First-principles data

the first transition state in the aqueous cleavage of the Si-N bond of Si(NH2)2-NH in the ring Si(NH2)2NH(SiH2NH)2 (a cluster model of silicon nitride) by OH⁻ (3 further explicit waters, etchant at 1 mol/L, associative path; at this point: Si-O forms) was studied in ωB97M-V/SMD//B3LYP-D4, where its Si–N(leaving group) Wiberg bond index equals 0.74, its net atomic charge of the silicon centre from intrinsic atomic orbitals equals 1.71 e, its IAO charge q(N) of the leaving atom equals -1.19 e and its Wiberg index for the partially formed Si-O bond equals 0.16.
Within ωB97M-V/SMD//B3LYP-D4, the fifth transition state in the aqueous cleavage of the Si-N bond of Si(NH2)2F-NHSiH3 (a cluster model of silicon nitride) by NH2OH (by its O) (3 further explicit waters, etchant at 1 mol/L, associative path; at this point: Si-O forms) is found to have a Si–N(leaving group) Wiberg bond index of 0.73, a net atomic charge of the silicon centre from intrinsic atomic orbitals of 1.84 e, an IAO charge q(N) of the leaving atom of -1.21 e and a Wiberg index for the partially formed Si-O bond of 0.07.
Within ωB97M-V/SMD//B3LYP-D4, the intermediate in the aqueous cleavage of the Si-N bond of Si(NHSiH3)2(NH2)-NH2 (a cluster model of silicon nitride) by H3PO4 (3 further explicit waters, etchant at 1 mol/L, associative path; at this point: adduct) is found to have a Si–N(leaving group) Wiberg bond index of 0.44, a net atomic charge of the silicon centre from intrinsic atomic orbitals of 1.73 e, an IAO charge q(N) of the leaving atom of -0.76 e and a bond order (Wiberg) of the new Si–O linkage of 0.65.
Within ωB97M-V/SMD//B3LYP-D4, TS3 of the aqueous Si(NH₂)₃-NH₂ + NH₂O⁻ reaction (Si–N cleavage, cluster model of SiN_x) (3 further explicit waters, etchant at 1 mol/L, associative path; at this point: Si-N breaks) is found to have a Si–N(leaving group) Wiberg bond index of 0.12, a net atomic charge of the silicon centre from intrinsic atomic orbitals of 1.77 e and an IAO charge q(N) of the leaving atom of -0.85 e.
Within ωB97M-V/SMD//B3LYP-D4, the second transition state in the aqueous cleavage of the Si-N bond of Si(NH2)3-NHSiH3 (a cluster model of silicon nitride) by HF (3 further explicit waters, etchant at 1 mol/L, associative path; at this point: H transfer) is found to have a Si–N(leaving group) Wiberg bond index of 0.54, a net atomic charge of the silicon centre from intrinsic atomic orbitals of 1.77 e and an IAO charge q(N) of the leaving atom of -1.02 e.
Within ωB97M-V/SMD//B3LYP-D4, the first transition state in the aqueous cleavage of the Si-N bond of Si(NHSiH3)(OH)2-NHSiH3 (a cluster model of silicon nitride) by F⁻ (3 further explicit waters, etchant at 1 mol/L, associative path; at this point: Si-F forms) is found to have a Si–N(leaving group) Wiberg bond index of 0.76, a net atomic charge of the silicon centre from intrinsic atomic orbitals of 1.82 e, an IAO charge q(N) of the leaving atom of -1.19 e and a Wiberg index for the partially formed Si-F bond of 0.16.
Within ωB97M-V/SMD//B3LYP-D4, the intermediate in the aqueous cleavage of the Si-N bond of Si(OH)3-NH2 (a cluster model of silicon nitride) by HF2⁻ (3 further explicit waters, etchant at 1 mol/L, associative path; at this point: adduct) is found to have a Si–N(leaving group) Wiberg bond index of 0.43, a net atomic charge of the silicon centre from intrinsic atomic orbitals of 1.90 e, an IAO charge q(N) of the leaving atom of -0.78 e and a bond order (Wiberg) of the new Si–F linkage of 0.50.
Within ωB97M-V/SMD//B3LYP-D4, the sixth intermediate in the aqueous cleavage of the Si-N bond of SiF3-NHSiH3 (a cluster model of silicon nitride) by water (helped by H2PO4⁻) (3 further explicit waters, etchant at 1 mol/L, associative path; at this point: adduct) is found to have a Si–N(leaving group) Wiberg bond index of 0.43, a net atomic charge of the silicon centre from intrinsic atomic orbitals of 1.93 e and an IAO charge q(N) of the leaving atom of -0.93 e.
Within ωB97M-V/SMD//B3LYP-D4, the first transition state for Si-N bond cleavage by HF with H₃O⁺ in the SiCN cluster model Si(NH₂)₃-N(CH₃)SiH₃ in water (3 further explicit waters, etchant at 1 mol/L, its parts already together, associative path; at this point: Si-F forms) is found to have a Si–N(leaving group) Wiberg bond index of 0.79, a net atomic charge of the silicon centre from intrinsic atomic orbitals of 1.76 e, an IAO charge q(N) of the leaving atom of -1.03 e and a Wiberg index for the partially formed Si-F bond of 0.16.
aqueous Si(OH)3-NHBH2 (before any attack on the bond shown by the dash) was studied in ωB97M-V/SMD//B3LYP-D4, where its Si–N(leaving group) Wiberg bond index equals 0.69, its net atomic charge of the silicon centre from intrinsic atomic orbitals equals 1.93 e, its IAO charge q(N) of the leaving atom equals -0.98 e, its highest occupied orbital eigenvalue ε_H equals -10.914 eV and its orbital energy of the possibly diffuse LUMO equals 0.656 eV.
TS1 for Si–N bond cleavage in Si(NH₂)₂F–NHSiH₃ (silicon nitride cluster model) by HF₂⁻ in water (1 further explicit water, etchant at 1 mol/L, associative path; at this point: Si-F forms and H transfer) was studied in ωB97M-V/SMD//B3LYP-D4, where its Si–N(leaving group) Wiberg bond index equals 0.75, its net atomic charge of the silicon centre from intrinsic atomic orbitals equals 1.84 e, its IAO charge q(N) of the leaving atom equals -1.20 e and its Wiberg index for the partially formed Si-F bond equals 0.12.
the first intermediate in the aqueous cleavage of the Si-N bond of SiF3-N(SiH3)2 (a cluster model of silicon nitride) by HF2⁻ with NH4⁺ (3 further explicit waters, etchant at 1 mol/L, its parts already together, associative path; at this point: adduct) was studied in ωB97M-V/SMD//B3LYP-D4, where its Si–N(leaving group) Wiberg bond index equals 0.76, its net atomic charge of the silicon centre from intrinsic atomic orbitals equals 1.98 e and its IAO charge q(N) of the leaving atom equals -1.33 e.
Within ωB97M-V/SMD//B3LYP-D4, the first intermediate in the aqueous cleavage of the Si-N bond of Si(OH)3-NHCH3 (a cluster model of SiCN) by OH⁻ (3 further explicit waters, etchant at 1 mol/L, associative path; at this point: adduct) is found to have a Si–N(leaving group) Wiberg bond index of 0.68, a net atomic charge of the silicon centre from intrinsic atomic orbitals of 1.82 e and an IAO charge q(N) of the leaving atom of -0.84 e.
Within ωB97M-V/SMD//B3LYP-D4, the second intermediate in the aqueous cleavage of the Si-N bond of Si(OH)-NH at a corner of the cage Si4(NH)6, whose other corners bear H (a cluster model of silicon nitride) by water (helped by H3PO4) (3 further explicit waters, etchant at 1 mol/L, associative path; at this point: adduct) is found to have a Si–N(leaving group) Wiberg bond index of 0.56, a net atomic charge of the silicon centre from intrinsic atomic orbitals of 1.78 e and an IAO charge q(N) of the leaving atom of -0.98 e.
the fourth intermediate in the aqueous cleavage of the Si-N bond of Si(NH2)2F-NHSiH3 (a cluster model of silicon nitride) by acid hydrolysis with H3O⁺ (6 further explicit waters, etchant at 1 mol/L, associative path; at this point: adduct) was studied in ωB97M-V/SMD//B3LYP-D4, where its Si–N(leaving group) Wiberg bond index equals 0.68, its net atomic charge of the silicon centre from intrinsic atomic orbitals equals 1.80 e and its IAO charge q(N) of the leaving atom equals -1.20 e.
Within ωB97M-V/SMD//B3LYP-D4, the intermediate in the aqueous cleavage of the Si-N bond of Si(OH)3-NH2 (a cluster model of silicon nitride) by water (helped by F⁻) (3 further explicit waters, etchant at 1 mol/L, associative path; at this point: adduct) is found to have a Si–N(leaving group) Wiberg bond index of 0.42, a net atomic charge of the silicon centre from intrinsic atomic orbitals of 1.83 e and an IAO charge q(N) of the leaving atom of -0.76 e.
the second intermediate in the aqueous cleavage of the Si-N bond of Si(OSi(OH)3)(OH)2-NHSiH3 (a cluster model of nitride with silica on it) by acid hydrolysis with H3O⁺ (3 further explicit waters, etchant at 1 mol/L, associative path; at this point: adduct) was studied in ωB97M-V/SMD//B3LYP-D4, where its Si–N(leaving group) Wiberg bond index equals 0.40, its net atomic charge of the silicon centre from intrinsic atomic orbitals equals 1.87 e and its IAO charge q(N) of the leaving atom equals -0.93 e.
the fourth transition state in the aqueous cleavage of the Si-N bond of SiF3-N(SiH3)2 (a cluster model of silicon nitride) by two HF (3 further explicit waters, etchant at 1 mol/L, its parts already together, associative path; at this point: Si-N breaks and 2 H transfers) was studied in ωB97M-V/SMD//B3LYP-D4, where its Si–N(leaving group) Wiberg bond index equals 0.07, its net atomic charge of the silicon centre from intrinsic atomic orbitals equals 2.04 e and its IAO charge q(N) of the leaving atom equals -1.16 e.
the second transition state (TS2) for breaking the Si-N bond of the Si3N4 model cluster Si(OH)₃-NH₂ with H₃PO₄ in water (1 further explicit water, etchant at 1 mol/L, associative path; at this point: Si-N breaks and H transfer) was studied in ωB97M-V/SMD//B3LYP-D4, where its Si–N(leaving group) Wiberg bond index equals 0.06, its net atomic charge of the silicon centre from intrinsic atomic orbitals equals 1.95 e and its IAO charge q(N) of the leaving atom equals -0.87 e.
the second transition state for Si–N bond breaking in aqueous silicon nitride etching by H2O with the aid of NH₃ (cluster model Si(NH₂)₃-NH₂) (3 further explicit waters, etchant at 1 mol/L, associative path; at this point: H transfer) was studied in ωB97M-V/SMD//B3LYP-D4, where its Si–N(leaving group) Wiberg bond index equals 0.59, its net atomic charge of the silicon centre from intrinsic atomic orbitals equals 1.71 e and its IAO charge q(N) of the leaving atom equals -0.99 e.
the second intermediate in the aqueous cleavage of the Si-N bond of Si(NH2)3-NHBH2 (a cluster model of SiBN) by acid hydrolysis with H3O⁺ (3 further explicit waters, etchant at 1 mol/L, associative path; at this point: adduct) was studied in ωB97M-V/SMD//B3LYP-D4, where its Si–N(leaving group) Wiberg bond index equals 0.67, its net atomic charge of the silicon centre from intrinsic atomic orbitals equals 1.76 e, its IAO charge q(N) of the leaving atom equals -0.95 e and its bond order (Wiberg) of the new Si–O linkage equals 0.77.
Within ωB97M-V/SMD//B3LYP-D4, the second transition state in the aqueous cleavage of the Si-N bond of Si(OH)3-NHSiH3 (a cluster model of silicon nitride) by two HF (3 further explicit waters, etchant at 1 mol/L, its parts already together, associative path; at this point: Si-N breaks) is found to have a Si–N(leaving group) Wiberg bond index of 0.14, a net atomic charge of the silicon centre from intrinsic atomic orbitals of 1.96 e and an IAO charge q(N) of the leaving atom of -1.00 e.
Within ωB97M-V/SMD//B3LYP-D4, the fourth intermediate in the aqueous cleavage of the Si-N bond of Si(NH2)3-NHSi(OH)3 (a cluster model of silicon nitride) by water (helped by H3PO4) (3 further explicit waters, etchant at 1 mol/L, associative path; at this point: adduct) is found to have a Si–N(leaving group) Wiberg bond index of 0.69, a net atomic charge of the silicon centre from intrinsic atomic orbitals of 1.72 e and an IAO charge q(N) of the leaving atom of -1.22 e.
Within ωB97M-V/SMD//B3LYP-D4, the first transition state for Si-N bond cleavage in the silicon nitride cluster model Si(NHSiH₃)₂(NH₂)-NHSiH₃ by H₃PO₄ in water (3 further explicit waters, etchant at 1 mol/L, associative path; at this point: Si-O forms) is found to have a Si–N(leaving group) Wiberg bond index of 0.77, a net atomic charge of the silicon centre from intrinsic atomic orbitals of 1.73 e, an IAO charge q(N) of the leaving atom of -1.16 e and a Wiberg index for the partially formed Si-O bond of 0.21.